Ti3Pd3Au2 (P4/mmm)
functional: r2SCAN meta-GGA
remark: metallic, and in good metals electrons carry most of the heat
Pugh's ratio B/G: 3.81
longitudinal acoustic velocity: 4.57 km s⁻¹
transverse acoustic velocity: 2.01 km s⁻¹
mean acoustic wave velocity: 2.27 km s⁻¹
characteristic Debye temperature Θ: 269 K
minimal lattice thermal conductivity (k_min): 0.75 W/(m K)